DFT results

crystal; symmetry; case; functional; unit-cell edge length a [Å]; c [Å]; mean dopant-site bond length (CN = 6) [Å]; ΔV_atom/V_atom [%]
Hf4S3Se4Te; P3m1; Zr substituting for Hf (site 2 of 4), 1 in 12; r2SCAN+D3(BJ); 3.729; 24.68; 2.633; 0.110